DFT results

BaPtSi₃ (I4mm), Vac_Si⁰ center (5-fold site), supercell size: 25 atoms, reference: pure elements by r²SCAN => formation energy E_f 0.92 eV
HfZr3N4 (Pm-3m) by PBE => average volume per atom 12.0 A^3/atom
ScInAl2Zn2O8 (Pm) by SevenNet-l3i5 (machine-learned potential) => average volume per atom 11.4 A^3/atom
defect chalcopyrite CdIn₂Se₄ by rSCAN (remark: doubtful: it includes the strain energy of another functional's geometry) => formation energy per atom -0.73 eV per atom